First-principles data

Compound  Symmetry  Case  Method  Result
MgGeN2 (magnesium germanium nitride)  R3m  uniaxial [0001] strain of +1%, laterally clamped  r2SCAN  ⟨d_NN⟩ 1.878 Å; shortest Ge–X distance (X in the first shell) 1.761 Å; longest center-to-vertex distance in the Ge coordination polyhedron 1.761 Å
RbCdBiF6  P312  on the lattice of RbHgBiF6  r2SCAN  ⟨d_NN⟩ 2.331 Å; mean distance between the cadmium site and the 6 closest atoms 2.259 Å
WMo2S2Se4  Cm  uniaxial [010] strain of +2.4%, laterally clamped  r²SCAN+D3(BJ)  ⟨d_NN⟩ 2.470 Å; shortest Se–X distance (X in the first shell) 2.518 Å; longest center-to-vertex distance in the Se coordination polyhedron 2.539 Å
In3AlP2Sb2  Cmm2  with the lattice vectors of In3AlP2As2  r2SCAN  ⟨d_NN⟩ 2.455 Å; mean distance between the antimony site and the 4 closest atoms 2.650 Å
FeO  Cmc21  on the lattice of CoO  PBEsol  ⟨d_NN⟩ 2.076 Å; mean distance between the iron site and the 4 closest atoms 2.163 Å
wurtzite zinc monosulfide  -  +1.5% [0001]/[11-20] shear strain  r2SCAN  ⟨d_NN⟩ 2.331 Å; shortest Zn–X distance (X in the first shell) 2.331 Å; longest center-to-vertex distance in the Zn coordination polyhedron 2.336 Å
LaCuGa2Al4  P4/mmm  with the lattice vectors of LaAuGa2Al4  r2SCAN  ⟨d_NN⟩ 2.643 Å; mean distance between the copper site and the 8 closest atoms 2.567 Å
Zr2MoAu  Fm-3m  with the lattice vectors of Ti2MoAu  r2SCAN  ⟨d_NN⟩ 2.749 Å; mean distance between the zirconium site and the 8 closest atoms 2.749 Å
La2TeSeH2  P-6m2  with the lattice vectors of Lu2TeSeH2  r2SCAN  ⟨d_NN⟩ 2.455 Å; mean distance between the lanthanum site and the 3 closest atoms 2.208 Å
B4N2PAs  R3m  uniaxial [0001] strain of -1.5%, laterally clamped  HSE06  ⟨d_NN⟩ 1.695 Å; shortest As–X distance (X in the first shell) 1.891 Å; longest center-to-vertex distance in the As coordination polyhedron 2.025 Å
AgLaCoAl2  P4/mmm  with the lattice vectors of MgLaCoAl2  r2SCAN  ⟨d_NN⟩ 2.495 Å; mean distance between the silver site and the 2 closest atoms 2.380 Å
InTaO4 (indium orthotantalate)  I41/a  with the lattice vectors of BiTaO4  r2SCAN  ⟨d_NN⟩ 1.978 Å; mean distance between the indium site and the 8 closest atoms 2.423 Å
Ta2AsP  Pmc21  on the lattice of Mo2AsP  r2SCAN  ⟨d_NN⟩ 2.471 Å; mean distance between the tantalum site and the 6 closest atoms 2.551 Å
Y2CuAu  Fm-3m  on the lattice of Y2CuGa  r2SCAN  ⟨d_NN⟩ 3.057 Å; mean distance between the gold site and the 8 closest atoms 3.057 Å
Sr2PdH4  I4/mmm  with the lattice vectors of Ca2PdH4  r2SCAN  ⟨d_NN⟩ 2.018 Å; mean distance between the strontium site and the 4 closest atoms 2.294 Å
Sr2TiO4 (distrontium titanate)  Pbam  with the lattice vectors of Sr2HfO4  r2SCAN  ⟨d_NN⟩ 2.150 Å; mean distance between the titanium site and the 6 closest atoms 2.069 Å